Calculated properties

O_i at the SiO$_{2}$/GaN interface for both polarities of GaN (0.2 Å into the GaN from interface 1, the Ga face, (0001), of GaN against SiO2, bonded to 4 Ga at charge +2, bonded to 3 Ga at charge -2) was studied in HISS (remark: one site in one model; shallow levels aren't counted; includes a wider rearrangement of the stack; the defect moves or rebonds away from this site; its depth differs with its charge), where its equilibrium charge state with E$_{F}$ = E$_{VBM}$ of GaN equals 2 e and its stable defect charge state at E$_{F}$ = E$_{C}$ of GaN equals -2 e.
gaseous Cu(acac)(N2) (name: (acetylacetonato)(dinitrogen)copper) was studied in binary-encounter-Bethe (BEB) theory on G0W0 levels//ωB97X-D3(BJ) (remark: not checked against measurements), where its peak electron-impact TICS equals 22.7 Å² and its peak position of the electron-impact ionization cross section equals 89 eV.
Within r²SCAN, an O atom (bonded to 1 In, 1 Ga and 2 Zn; 3.83 Å from the defect) at an O vacancy holding one H (charge +1; as H on metal; the missing O was bonded to 2 In and 2 Zn; nearest metals Zn at 1.8 Å, In at 2.0 Å, In at 2.5 Å, Zn at 2.7 Å and In at 3.5 Å) in a-In–Ga–Zn–O with cation ratio In:Ga:Zn = 2:1:3 (remark: such values missed their lab check; a learned potential made the glass) is found to have an oxygen-17 quadrupolar coupling C_Q of -2.89 MHz and an EFG asymmetry parameter η of 0.52.
Within LDA on PBEsol geometries, antisite mixing between the sublattices of Ru$_{2}$Al$_{3}$ in #139 (S = 0.90, where S = 1 is full order and S = 0 a random alloy, magnetic moments started ferromagnetic) (remark: relaxed without spin) is found to have a mean absolute local magnetic moment of 0.01 μB and a maximum absolute atomic magnetic moment of 0.98 μB.
Within PBEsol on rescaled r2SCAN geometries, (211) cleavage of SrF$_{2}$ in #225 (C1 (fluorite) structure, split between adjacent atomic planes spaced 1.18 Å, Sr and F in the top layer of each half) (remark: not checked against measurements) is found to have a rigid decohesion energy (sum over both surfaces, no relaxation) of 2.26 J/m2 and a peak cohesive stress in unrelaxed cleavage, approximated by the stress at r2SCAN's peak-stress opening of 11.2 GPa.
Within r2SCAN on HSE06 geometries, Cd incorporated on the Sn sublattice in rutile SnO$_{2}$ in #136 (charge 0, spin 1, about D2h symmetry, nucleus: Cd with 6 O at 2.12 to 2.15 Å, part of the defect, 2.15 Å from the atom with the most spin) is found to have an atomic spin population (Voronoi partitioning) of 0.246 electrons.
An O atom (bonded to 2 In and 2 Ga at 1.93 to 2.47 Å) in a-In–Ga–Zn–O with cation ratio In:Ga:Zn = 3:2:1 (undefected host, quenched structure no. 7) was studied in LAK on r2SCAN geometries (remark: such values missed their lab check; a learned potential made the glass), where its oxygen-17 quadrupolar coupling C_Q equals -2.46 MHz.
The reaction H2 → H* + H* (dissociative adsorption) on monolayer MoS2, with one top S in 16 missing (1.40 nm² supercell) was studied in r2SCAN+rVV10 (remark: its k-points omit Γ, so the gap may be too wide), where its energy of the slab's highest occupied state with respect to vacuum prior to reaction equals -6.07 eV and its energy of the slab's lowest unoccupied state relative to the vacuum level before reaction equals -4.85 eV.
Be incorporated on the Si sublattice in TiSi in #62 (Δμ$_{i}$ ≤ 0 and vacancy E$_{f}$ ≥ 0 as the only bounds on the rich limits, no limits from other compounds) was studied in PBEsol on r2SCAN geometries (remark: not checked against measurements), where its heat of solution of bulk beryllium at the Ti-rich limit equals -0.75 eV and its heat of solution of bulk beryllium at the Si-rich limit equals 0.96 eV.
A C atom (bonded to O, and to Zr of the surface) of intact adsorbed CO on hydroxylated monoclinic ZrO$_{2}$($\bar{1}$11) surface (4.5 bridging OH/nm²) (surface coverage 0.75 nm⁻²) was studied in r2SCAN ΔSCF on r2SCAN+rVV10 geometries (remark: not checked against measurements), where its initial-state contribution to the C 1s core-level shift relative to C bonded to O in gas-phase CO equals 0.63 eV.
Within HSE06, a missing N atom neighboring B incorporated on the Si sublattice in β-Si$_{3}$N$_{4}$ in #176 (at the N site with 3 Si neighbors (average distance 1.73 Å), spin moment 0 μB in the +2 charge state and 1 μB in the +1 charge state) (remark: one charge is never the lowest (negative U); such barriers missed their lab check, and real ones can be far lower) is found to have a Marcus barrier for conduction-band electron capture by the +2 charge state of 0.52 eV, a classical hole-capture energy barrier from the crossing of the configuration-coordinate curves, initial charge +1 of 0.02 eV and a nonradiative hole capture barrier in the Marcus approximation, charge state +1 before capture of 0.03 eV.
The band of the symmetric Si-Cl stretch of Cl bonded to Si (one mode per cell) at the reacting site after the step SiH2Cl2(g) → SiHCl2* + H* (at the two atoms of one dimer (bare Si and bare C)) on clean Si(001)-(2×1) surface (cell area 2.4 nm²) was studied in r2SCAN+rVV10 (remark: not checked against measurements; the product may have lower forms), where its surface-normal component of the infrared intensity per cell equals 16 km/mol.
Within rev-vdW-DF2, a 4-atom In nanocluster on the (0001) face of 4H-SiC, with one hydrogen atom bound to each outermost silicon atom (most favorable adsorption geometry found, cluster unreacted with the surface) (remark: the same calculation in r2SCAN+rVV10 missed its lab check; a larger cell may hold a lower, longer shape) is found to have an energy gain per atom on clustering of isolated adatoms (positive if clustering is favourable) of 1.00 eV, a detachment energy of one atom to an isolated adatom of 1.88 eV, a binding energy per atom relative to free atoms (positive = bound) of 1.41 eV and a binding energy relative to separate adsorbed clusters of 2 and 2 atoms (positive if bound) of 1.95 eV.
Within r²SCAN, an O atom (bonded to 3 Ga; 2.78 Å from the defect) at an O vacancy with one H 2.8 Å away (charge -1; as H on metal; the missing O was bonded to 2 Ga and 1 Zn; the metals nearest to the vacant site are Ga at 1.5 Å, Ga at 1.5 Å, Zn at 2.6 Å, Ga at 3.5 Å and Zn at 3.5 Å) in amorphous Ga-Zn oxide (Ga:Zn = 2:1) (remark: not checked against measurements; a learned potential made the glass; metals trap two of the electrons; without the cell's charged background, about 0.2 eV higher per unit of positive charge; with the core hole its sign may differ) is found to have an initial-state O 1s core-level shift (CLS) from the mean O binding energy in the defect-free film of 0.36 eV and an initial-state oxygen 1s core-electron binding energy minus that of the same atom without the defect of -0.28 eV.
A surface Zn atom (bonded to 3 O, and to Cl of the adsorbate; 1.4 Å below the adsorbate-free surface's top heavy atom) beside reacted Cl2 (split into Cl (on Zn) and Cl (on O and Zn)) on hydroxyl-terminated wurtzite ZnO(0001) with bridging OH at a surface density of 5.6 nm⁻² (surface coverage 0.92 nm⁻²) was studied in PBEsol ΔSCF on r2SCAN+rVV10 geometries (remark: its lab check passed, but had no case like this; the slab has an unscreened polarization field; the slab's own field lowers the top's lines by roughly 0.2 eV against the substrate's; other products may be lower), where its Zn 2p3/2 core-level shift with respect to the substrate line equals 0.35 eV.
Within r2SCAN ΔSCF on r2SCAN+rVV10 geometries, an S atom (bonded to C, and to Si and Ti of the surface) of intact adsorbed COS on bare (001) surface of C54-TiSi$_{2}$ (surface coverage 0.64 nm⁻²) (remark: not checked against measurements; the thin slab distorts; the surface is metastable, as it has a lower form; partly dissociated, with a bond stretched by over 18%) is found to have a S 2p3/2 binding energy shift relative to S bonded to C in gas-phase COS (work function of the adsorbate-free surface added) of -4.71 eV, a S 2p3/2 BE shift, initial-state part (adsorbate-free surface WF added, reference: S bonded to C in gas-phase COS) of -0.74 eV and a S 2p3/2 BE shift due to final-state effects, referenced to S bound to C in COS vapor (WF of the adsorbate-free surface added to the BE) of -3.97 eV.
Within optB88-vdW on rev-vdW-DF2 geometries, an ordered monolayer of the thiol C6H5F9S (R-SH → RS* + H*, R = 1H,1H,2H,2H-perfluorohexyl, H* on a surface anion) on TiO$_{2}$ (anatase, (101) surface, no adsorbates) (2-molecule cell, 2.07 molecules/nm²) (remark: not checked against measurements; protons moved, so the layer isn't quite the equation's product) is found to have an energy change per molecule on reaction of the gas with the uncoated surface (negative if energy is released) of -1.60 eV.
Within LAK with a full core hole on r2SCAN geometries, an O atom (neighbours In at 2.08 Å (which has 6 O), In at 2.17 Å (6 O), In at 2.28 Å (5 O), In at 2.29 Å (6 O)) in amorphous In-Zn oxide (In:Zn = 5:1) (defect-free, quenched sample 7, 1 eV broadening, energy scale calibrated to ZnO's measured peak) (remark: such values missed their lab check; a learned potential made the glass) is found to have an O K-edge onset energy (σ = 0.25 Mb) of 531.77 eV, an O K-edge XAS centroid (528–548 eV) of 538.10 eV, a position of the 1st of 2 absorption peaks at the O K edge of 533.4 eV and a position of the 2nd of 2 oxygen K-edge absorption peaks of 537.2 eV.
The band of the bend of OH bonded to Al and Si (one mode per cell) at the reacting site after the step O-SiMe3* + AlMe2(OiPr) → O-AlMe(OiPr)* + SiMe4 (earlier: SiMe3(NMe2) binds at O-H and loses NMe2 as HNMe2) on α-cristobalite SiO$_{2}$(101) with a single-silanol density of 4.9 nm⁻² (cell area 1.6 nm²) was studied in rev-vdW-DF2 (remark: such values missed their lab check in r2SCAN+rVV10; the product may have lower forms), where its harmonic wavenumber equals 1119 cm^-1.
Within LAK on r2SCAN geometries, an O atom (bonded to 2 In and 1 Ga; to 2 In and 2 Ga without the defect; 2.32 Å from the defect) at an O vacancy (charge +2; the missing O was bonded to 2 In and 2 Ga; nearest metals Ga at 2.2 Å, Ga at 2.3 Å, In at 2.3 Å, In at 2.4 Å and Ga at 3.6 Å) in amorphous In-Ga oxide (In:Ga = 3:1) (remark: such values missed their lab check; a learned potential made the glass) is found to have an oxygen-17 quadrupolar coupling C_Q of 3.82 MHz.
Within LC-ωPBE-D3(BJ)/SMD//B3LYP-D4, the aqueous reaction of water with the TiO$_{2}$ model cluster Ti(OH)F$_{2}$-OTi(OH)$_{3}$ that breaks the Ti–O bond (+3 explicit H2O, pure H2O, hydrolysis) (remark: this method missed its lab check; the change with temperature is unreliable; the metal has fewer neighbors than in many solids, so may react far more easily than its film; the metal may hold too few waters; ωB97M-V's barriers on metals are below measured ones; forms with a further bridge, which can be much lower, were left out) is found to have a log10 of the Eyring rate constant per bond (s⁻¹) in pure water at 80 °C of 8.0 and a log10 of the Eyring rate constant per bond (s⁻¹) in pure water at 160 °C of 7.9.
The reaction AlBr* + F* + SiBr4(g) → AlBr2* + SiFBr3(g) at a top Al atom (originally bonded to 5 F) on α-AlF3(11-20) (1.39 nm² cell) was studied in r2SCAN+rVV10 (remark: not checked against measurements; a state may be metastable), where its ligand uptake energy (negative = exothermic) equals 0.24 eV.
The reaction O-H* + ZnEt2 → O-ZnEt* + C2H6 (first ligand exchange) on amorphous HfO$_{2}$ surface with an OH density of 6.7 nm⁻² (1.19 nm² surface cell) was studied in r2SCAN+rVV10 (remark: not checked against measurements; one patch of a glass that a learned potential made), where its E$_{ads}$ before reaction (negative = bound) equals -1.07 eV, its E(separated products) − E(separated reactants) equals -1.92 eV, its reaction energy from separated reactants to separated products, best site found equals -2.03 eV, its energy change from separated reactants to products still adsorbed on the surface equals -2.24 eV and its ΔE$_{des}$ of the gaseous product equals 0.31 eV.
An In atom (bonded to 5 O; 3.09 Å from the defect) at an O vacancy holding one H (charge -1; as H on metal; the missing O was bonded to 2 In and 1 Ga; nearest metals In at 1.6 Å, In at 2.1 Å, Ga at 2.4 Å, Zn at 3.6 Å and In at 3.9 Å) in a-In–Ga–Zn–O with cation ratio In:Ga:Zn = 10:1:1 was studied in LAK on r2SCAN geometries (remark: such values missed their lab check, which had only other elements; a learned potential made the glass; it may ionize in a larger cell; metals trap two of the electrons, and in HSE06 such forms are almost never as stable as charge +1), where its nuclear quadrupole interaction constant C_Q(¹¹⁵In) equals -261 MHz.
P_Si near the Si$_{4}$O$_{5}$N$_{2}$/Si(001) interface (interface 2, depth 1.6 Å into a-Si$_{4}$O$_{5}$N$_{2}$, CN(N) = 1, CN(O) = 3) was studied in HISS (remark: one site in one model; shallow levels aren't counted), where its Fermi-level-independent charge state within the band gap of Si equals 1 e.
the cleavage of adsorbed Si$_{2}$H$_{6}$ to adsorbed SiH$_{3}$SiH$_{2}$ plus adsorbed H on Ni/Si-terminated NiSi(111) precovered to 1.9 dmap per nm² (1.54 nm² cell, dmap: 1-dimethylamino-2-propoxide) was studied in RPBE//rev-vdW-DF2 (remark: the layer rearranges into a lower form than its reference; the layer has a lower arrangement that the search missed; the surface itself rearranges), where its activation energy of the reverse reaction from the separately adsorbed products equals 1.32 eV.
Within DD-r2SCAN, vanadium incorporated on the La sublattice in A-La$_{2}$O$_{3}$ (net magnetization 1 μB (q = +1), 2 μB (q = 0)) (remark: such values missed their lab check) is found to have an emission FWHM at 0 K for electron capture in charge state +1 of 0.61 eV.
An In atom (bonded to 5 O; to 4 O without the defect; 3.99 Å from the defect) at interstitial H (charge -1; as H on metal; nearest metals Ga at 1.7 Å, In at 1.8 Å, Ga at 2.3 Å, In at 2.8 Å and Ga at 3.6 Å) in amorphous oxide of In and Ga in the atomic ratio 1:5 was studied in HSE06 on r2SCAN geometries (remark: such values missed their lab check, which had only other elements; a learned potential made the glass; usually not the lowest form at this charge), where its nuclear quadrupole interaction constant C_Q(¹¹⁵In) equals 265 MHz.
Within PBEsol, one Ag adatom at the A step of Al(111), the step with a square microfacet (remark: the same calculation in r2SCAN+rVV10 missed its lab check on metal adatoms) is found to have an adatom adsorption energy at the lower step edge, referenced to the isolated atom (negative if bound) of -3.223 eV.
TS4 for the aqueous cleavage of the Si-N bond in the SiF$_{3}$-N(SiH$_{3}$)$_{2}$ cluster model of silicon nitride by HF$_{2}$⁻ (6 further explicit waters, etchant at 1 mol/L, associative path; at this point: Si-N breaks) was studied in B3LYP-D4/C-PCM, where its Si–N distance to the leaving group equals 3.308 Å and its unsigned wavenumber of the imaginary mode equals 54 cm^-1.
Within ωB97M-V//ωB97X-D3(BJ), the product complex of the gas-phase ligand exchange In(CH3)Cl2 + Al(CH3)3 → In(CH3)2Cl + Al(CH3)2Cl (singlet) (remark: not checked against measurements) is found to have a ΔH(298 K) relative to separated reactants of -177.6 kJ mol⁻¹.
the transition state in the aqueous oxidation of the Ge-Ge bond of GeH(GeH3)2-GeH3 (a cluster model of germanium) by H2O2 with F⁻ (3 further explicit waters, etchant at 1 mol/L, its parts already together, one-step oxidation; at this point: 2 Ge-O bonds form, Ge-Ge breaks, O-O breaks and H transfer) was studied in B3LYP-D4/C-PCM, where its internuclear distance of the scissile Ge–Ge bond to the leaving group equals 2.550 Å, its unsigned wavenumber of the imaginary mode equals 544 cm^-1, its d(Ge–O) of the forming bond equals 2.569 Å and its bond angle between the attacking and departing groups equals 49 degrees.